Computed values

| Formula | Case | Functional | Remark | ΔE_rel at q = +2, initial geometry q = +1 [eV] | S_HR in charge state +2, from the geometry of charge state +1 | Effective phonon energy at charge +2, +2/+1 configuration coordinate [meV] | ΔE_rel at q = +1, initial geometry q = +2 [eV] | S_HR in charge state +1, from the geometry of charge state +2 | Effective phonon energy at charge +1, +2/+1 configuration coordinate [meV] |
|---|---|---|---|---|---|---|---|---|---|
| baddeleyite-type hafnium dioxide | oxygen divacancy (V_O–V_O), 4-fold Hf-coordinated O site (mean distance 2.20 Å) and 3-fold Hf-coordinated O site (mean distance 2.08 Å), total magnetic moment 0 μB for q = +2 and 1 μB for q = +1, metastable configuration for q = +2 | HISS | the pair isn't bound at some charges; such values missed their lab check | 0.88 | 29 | 23 | 0.87 | 28 | 24 |